Computed values

We ran DFT (r2SCAN) on trigonal ordered Cs0.5K0.5Se0.5S0.5 in P3m1 and found that its conduction-band effective mass is 0.45 mₑ.
We ran DFT-PBEsol on rhombohedral Al7PAs5Sb in R3m (remark: doubtful) and found that its mean electronic dielectric constant ε∞ is 9.758, its mean phonon thermal conductivity κph at a temperature of 300 K is 29.78 W/mK, its 300 K lattice thermal conductivity (LTC) transverse to the c axis is 35.23 W/mK, its c-axis lattice thermal conductivity at 300 K is 18.88 W/mK, its mean κ_lat of the monoisotopic crystal at T = 300 K is 29.96 W/mK and its directionally averaged long-wavelength refractive index is 3.124.